Within r2SCAN+rVV10, a full inhibitor layer of butanal (bound by butanal → C4H8O*, opening a bond of the surface) on NH<sub>2</sub>/NH-terminated amorphous Si<sub>3</sub>N<sub>4</sub> (4.3 NH<sub>2</sub>/nm², 4.3 NH/nm²) (inhibitor coverage 0.9 nm⁻² (molecules), 1.16 nm² cell) (remark: one more molecule would fit; one patch of a glass that a learned potential made; the slab has a lower form; this layer may not form) is found to have an average length of the C–N bonds anchoring the molecules to the surface of 1.43 angstrom, an average length of the O–Si bonds anchoring the molecules to the surface of 1.67 angstrom, a mean Bader charge summed over the atoms of a molecule's largest adsorbed fragment of -0.48 e and a μ<sub>cell</sub>(inhibited) − μ<sub>cell</sub>(uninhibited), positive for the positive end outward of -0.11 e Å.